According to PET-OMat-S (machine-learned potential), YPtAg (Cmcm, No. 63) has a shear modulus (Hill average) of 33.61 GPa, a Young's modulus (Hill average) of 90.57 GPa, a Poisson's ratio (Hill average) of 0.347, a longitudinal speed of sound in a polycrystal of 3.705 km/s, a transverse speed of sound in a polycrystal of 1.791 km/s and an elastic Debye temperature of 218.2 K.
According to r2SCAN meta-GGA, CsPdBr₃ (C2/m, No. 12) ((100) biaxial strain, ε = +3%) has a computed smallest direct gap of 1.483 eV.
According to GGA-PBEsol, Cd2MgS2Te (Imm2) has a shear modulus (Hill average) of 15.17 GPa, a Young's modulus (Hill average) of 41.43 GPa, a Poisson's ratio (Hill average) of 0.365, a longitudinal speed of sound in a polycrystal of 3.982 km/s and a transverse speed of sound in a polycrystal of 1.833 km/s.
According to SG4, Bi₂Se₂Te (I4/mmm, No. 139) has a density of states within about 0.2 eV of the Fermi level of 0.208 states/eV per atom.
According to GGA-PBEsol, BaMgAg (P4/nmm, No. 129) has a volume of 30.2 Å³/atom.
According to optB88-vdW, HfNb₂Al (P4/mmm, No. 123) has a density of states within about 0.2 eV of the Fermi level of 0.985 states/eV per atom and a mean Fermi velocity of 3.034 10⁵ m/s.
At the PET-OMAD-S (machine-learned potential) level, MoTi₄C₅ (I4/m, No. 87) shows a formation energy of -0.80 eV/atom.
At the r2SCAN meta-GGA level, Pt3Cd (Pm-3m) shows a Drude plasma energy (mean over directions) of 6.381 eV and a resistivity times mean free path, ρλ (mean over directions) of 6.664 10⁻¹⁶ Ω m².
At the HSE06 hybrid DFT level, AuSn₂ (R3̄m, No. 166) (strained +2.25% in shear between [112̄0] and [0001]) shows a density of states within about 0.2 eV of the Fermi level of 0.477 states/eV per atom and a mean Fermi velocity of 10.46 10⁵ m/s.
According to GGA-PBEsol, Ag₂In (Cm, No. 8) has a density of states within about 0.2 eV of the Fermi level of 0.300 states/eV per atom.
At the PBEsol+SOC level, SrVNiAs₂ (I4̄m2, No. 119) shows a density of states within about 0.2 eV of the Fermi level of 0.497 states/eV per atom, a largest spin moment on one atom of 1.081 μB and a largest orbital moment on one atom, in size of 0.008 μB.
According to HSE06 hybrid DFT, ZrIr₂In (P4/mmm, No. 123) (remark: doubtful) has a mean Fermi velocity of 7.250 10⁵ m/s.
At the r2SCAN meta-GGA level, Mg₂Cd₃ZnTe₆ (P4̄m2, No. 115) shows a computed smallest direct gap of 1.750 eV.
At the MACE-MPA-0 (machine-learned potential) level, FeScF6 (R-3) (remark: without LO-TO splitting) shows a highest zone-center phonon frequency of 602 cm-1.
According to GGA-PBEsol, Cd4Zn3S5Te2 (R3m) (-1% biaxial strain in the (0001) plane) has a lowest optical phonon at the zone centre (negative if imaginary) of 16.00 cm⁻¹.
At the r2SCAN meta-GGA level, ordered Mg₀.₅Cd₀.₅Te (P4̄m2, No. 115) shows a static dielectric constant of 8.8.